Compound  Space group  Case  Theory  Remark  Result
U4Ir4TlIn  P4/m  +0.75% biaxial strain in the (001) plane  DFT (PBEsol)  -  net magnetic moment 0.26 μB per atom
Ag2ZnSiS2Te2  C2  -  r2SCAN meta-GGA  -  volume 25.2 Å³ per atom
Sr<sub>2</sub>SI<sub>2</sub>  #166  -  PBEsol+D3(BJ)  -  volume 33.7 Å³ per atom
Ni<sub>5</sub>Fe<sub>2</sub>Cr  #139  -1% biaxial strain in the (001) plane  DFT (PBEsol)  doubtful  density of states within about 0.2 eV of the Fermi level 0.885 states/eV per atom; spin polarisation near the Fermi level -63.24 %; largest spin moment on one atom 2.522 μB; energy relative to the unstrained cell 2.025 meV/atom; mean in-plane stress, positive in tension -3.056 GPa